Calculated properties

formula & case & method & remark & result \\
\hline
amorphous HfO2 with 6.7 OH per nm² & reaction O-H* + HfCl4 → O-HfCl3* + HCl at a full inhibitor layer of benzoic acid (bound by PhCOOH + OH* → C7H5O2* + H2O; 5.0 per nm²), 1.19 nm² cell & ωB97M-V//r2SCAN+rVV10 & not checked against measurements; from a constrained structure, not a true saddle; one patch of a glass that a learned potential made & transition-state energy relative to the separated reactants 3.21 eV; surface reaction barrier starting from the adsorbed state 3.71 eV; inhibitor-induced shift in transition-state energy (inhibited minus uninhibited surface, each at its best site) 4.82 eV \\
W(110) with a (2×1) array of threefold-coordinated O adatoms at a coverage of 0.5 ML & reaction Hf(NMe2)4 → C8H23HfN4* + H* (by C-H scission, on the surface's metal atoms; Hf(NMe2)4 = tetrakis(dimethylamido)hafnium) at a full inhibitor layer of butanethiol (bound by BuSH → C4H9S* + ½ H2; 5.3 per nm²), less one molecule per cell,, supercell area of 1.70 nm² & r2SCAN+rVV10 & not checked against measurements; the reference layer relaxed to a lower form & transition-state energy relative to the separated reactants 1.25 eV; surface reaction barrier starting from the adsorbed state 1.91 eV; inhibitor-induced shift in transition-state energy (inhibited minus uninhibited surface, each at its best site) 3.65 eV \\
bare TiN(100) & reaction [C6H5O3P]H* + MoCl5 → [C6H5O3P]MoCl4* + HCl at a full inhibitor layer of phenylphosphonic acid (bound by PhPO3H2 → PC6H6O3* + ½ H2; 4.5 per nm²), less one molecule per cell,, 1.78 nm² cell & rev-vdW-DF2//r2SCAN+rVV10 & not checked against measurements; an unconfirmed saddle & transition-state energy relative to the separated reactants 0.66 eV \\
bare (110) face of copper & reaction Ru(tmm)(CO)3 → C7H5O3Ru* + H* (by C-H scission; Ru(tmm)(CO)3 = tricarbonyl(trimethylenemethane)ruthenium), supercell area of 1.08 nm² & RPBE//r2SCAN+rVV10 & r2SCAN+rVV10 missed its lab check on barriers; a higher saddle may lie on the way & transition-state energy relative to the separated reactants 1.11 eV \\